crystal, symmetry, case, theory, result
Y2Rh3AuHg2, Pmmm, (211)-oriented surface, r2SCAN+rVV10, surface energy 1.5 J/m²
AgZn2InSe3S, P1, -, r2SCAN+rVV10, formation energy -0.7 eV per atom
La2CuAlO6, R32, -, r2SCAN+U, formation energy -3.0 eV per atom
HgBeTe2, I-42d, -, r2SCAN+rVV10, shear modulus 25 GPa; Young's modulus 64 GPa